r²SCAN+rVV10 gives a free-standing (112) film of 8 cation layers cut from tetragonal (P42/nmc) Hf0.5Zr0.5O2 (indexed on a 3.6 × 3.6 × 5.2 Å cell, Hf and Zr in alternate planes, with 1 × (O replaced by NH) on each face per 37 Å² cell) (remark: not checked against measurements; it may have no barrier to the lower form; sensitive to the arrangement of H; only metastable) an out-of-plane distance between metal-ion layers 7 and 8, numbered from the termination with the higher vacuum level of 1.542 Å. r²SCAN+rVV10 gives an unsupported 8-cation-layer (011) slab cleaved from ferroelectric o-ZrO2 (Pca21) (polar along c, added OH⁻/H⁺ ion pairs at 2 per 38 Å² cell, anion on the positive face and cation on the negative) (remark: not checked against measurements) a d_7,8 (cation layers numbered from the P+ surface) of 1.755 Å. r²SCAN+rVV10 gives a free-standing (011) film of 8 cation layers cut from polar orthorhombic (Pca21) HfO2 (polar axis c, 1×2 cell, with 3 × (OH⁻ added on the positive face and H⁺ added on the negative face) per 74 Å² cell) (remark: not checked against measurements; it may have no barrier to the lower form; only metastable) a d_7,8 (cation layers numbered from the P+ surface) of 1.666 Å.